DFT results

With r2SCAN+rVV10, we obtain for the reaction [C2H3O2]* + HfCpCl3 → Cl* + [C2H3O2]Hf(C5H5)Cl2* (HfCpCl3 = trichloro(cyclopentadienyl)hafnium) at a full inhibitor layer of acetic acid (bound by AcOH → C2H3O2* + ½ H2; 7.6 per nm²), less one molecule per cell, on clean Ru(0001) (lateral cell area: 1.57 nm²) a Bader charge on the reacting Ru atom in the transition state of 0.12 e, a Bader charge on the reacting O atom in the transition state of -1.28 e, a Bader charge on the reacting Hf atom in the transition state of 2.41 e and a Bader charge on the reacting Cl atom in the transition state of -0.64 e.